HfGeSi4N8 in Pm by GFN1-xTB (tight binding) (remark: doubtful) → electron effective mass 6.85 m_e
ordered PtSe0.25S1.75 in P3m1, trigonal by DFT (LDA) → electron effective mass 0.26 m_e
ZnCd3Te2Se2 in Amm2, orthorhombic by DFT-PBEsol → electron effective mass 0.05 m_e
ordered Hf0.8Zr0.2Se2 in C2/m, monoclinic by vdW-DF-C09 (remark: doubtful) → electron effective mass 0.47 m_e